DFT results

free-standing α-Ga2O3(01-12) thin film (corundum, R-3c, 8 cation layers), indexed on a 5.0 × 5.0 × 13.4 Å cell, with 3 H2O taken up on each face per 27 Å² cell / r2SCAN+rVV10 (remark: not checked against measurements; some molecules are loosely bound and turn easily; sensitive to the arrangement of H; the k-mesh can miss a band edge) / mean electron affinity χ of the two faces, referenced to the bulk conduction band minimum 4.81 eV
AlN(10-10), with one NH2 on each top Al and one H on each top N, surface N atom (bonded to 3 H and Al; donating an H bond to N, donating an H bond to S; 0.1 Å above the adsorbate-free surface's top heavy atom) beside reacted H2S (split into SH (with no bond to the surface) and H (on N)), coverage 1.08 per nm² / r2SCAN on r2SCAN+rVV10 geometries (remark: other products may be lower) / ground-state QTAIM charge of N -1.53 e / final-state Bader charge of N, including the core-hole charge -1.40 e